NNbTi₃ (space group R3̄m), substitutional vanadium on the niobium site, 1/7 substitution
functional: DFT (PBEsol)
energy of substitution: 0.19 eV

As₅In₆Sb (space group P4̄m2)
functional: DFT (PBEsol)
theoretical E_LUMO − E_HOMO: 0.000 eV

AgCuAl6 (space group Fm-3m), Pt substituting for Cu, 1 in 4
functional: WC
remark: doubtful
average DOS within approximately ±0.4 eV of the Fermi level: 0.375 states/eV per atom

HfMoSi (space group Pnma), neutral interstitial carbon atom (Cᵢ), cell size N_atoms = 24
functional: DFT (PBEsol)
average DOS within approximately ±0.4 eV of the Fermi level: 0.490 states/eV per atom